Calculations on Cr substituting for Mn in MnO2 [Fd-3m] (1 in 8) with r²SCAN (remark: not the ground state) yield a calculated maximum gap around the Fermi energy of 0.424 eV and a calculated E_LUMO − E_HOMO of 0.424 eV. As measured, undoped MnO2 (β, P42/mnm) has a band gap of 0.26 eV.
With HSE, we obtain for Pb substituting for Ga in InMn2GaO6 [R3] (1 in 4) a calculated E_LUMO − E_HOMO of 0.000 eV, a total spin magnetic moment of the cell of 31 μ_B and a largest on-site spin moment of 4.152 μ_B.
With HSE, we obtain for a CdSe(001) slab [P42/mnm] (10.8 Å film) a calculated energy band gap of 2.09 eV. As measured, bulk CdSe (phase not stated) has a band gap of 1.74 eV (direct, approximate).
With MS-PBEl, we obtain for a neutral Yb vacancy in YbMgGe [Pnma] (24-atom cell) a density of states N(E) averaged over approximately E_F ± 0.4 eV of 0.360 states/eV per atom.
With HSE, we obtain for an As atom occupying a P lattice site (As_{P}) in Pd3Ba8P [R-3m] (1 in 4) a density of states N(E) averaged over approximately E_F ± 0.4 eV of 0.648 states/eV per atom.
With r²SCAN, we obtain for a Pb atom occupying a Li lattice site (Pb_{Li}) in NbSc2LiO6 [R3] (1 in 4) a calculated maximum gap around the Fermi energy of 2.335 eV and a calculated E_LUMO − E_HOMO of 0.549 eV.
With r2SCAN+rVV10, we obtain for TiSi2-type Al2Ru a calculated E_LUMO − E_HOMO of 0.173 eV.
With GGA-PBEsol, we obtain for Na2PdNiO4 [P2/m] a density of states N(E) averaged over approximately E_F ± 0.4 eV of 0.351 states/eV per atom, a spin polarization around the Fermi energy of 26.90 %, a VRH shear modulus G of 60.13 GPa, an isotropic Young's modulus in the Voigt–Reuss–Hill (VRH) scheme of 154.5 GPa, a largest on-site spin moment of 1.409 μ_B and a ν (Hill average) of 0.284.
With r²SCAN, we obtain for a Ru atom occupying a Mo lattice site (Ru_{Mo}) in MoCuO4-III (1 in 4) (remark: not the ground state; doubtful) a total spin magnetic moment of the cell of 2 μ_B and a largest on-site spin moment of 0.870 μ_B.
With GGA-PBEsol, we obtain for a neutral Ni-on-Cu antisite (Ni_{Cu}) (next to 4 Ag, 4 Cu and 4 Sn) in Sn2NiCu3Ag2 [Pmm2] (32-atom cell) a density of states N(E) averaged over approximately E_F ± 0.4 eV of 0.379 states/eV per atom.
With r2SCAN0, we obtain for In6N5As [P31m] a calculated maximum gap around the Fermi energy of 1.349 eV and a calculated E_LUMO − E_HOMO of 1.349 eV.
Calculations on Cd4ZnHg3Se4Te4 [Cm] with Stillinger-Weber (force field) yield a mean atomic volume of 30.1 A^3/atom.